W impurity in the Σ27 (115)/[1-10] symmetrical tilt grain boundary of fcc Cu, area per solute atom of 1.00 nm² by RPBE (remark: the same calculation in r2SCAN missed its lab check) → ΔE_seg for the most stable segregation site, bulk Cu substitutional reference (negative = attractive) -0.26 eV